gas-phase ligand-exchange reaction RuHCl(CO)3 + SiH4 → RuH2(CO)3 + SiH3Cl / ωB97X-D3(BJ) / Ru-H distance (new bond, first product) 1.54 Å / MBO of the newly formed Ru–H bond in product 1 0.90 / first product's Hirshfeld charge on ruthenium 0.21 e / Si–Cl internuclear separation for the new bond in the second-listed product 2.05 Å / Si-Cl Mayer BO (bond formed, product 2) 1.13 / Hirshfeld charge of the silicon atom in the second product 0.34 e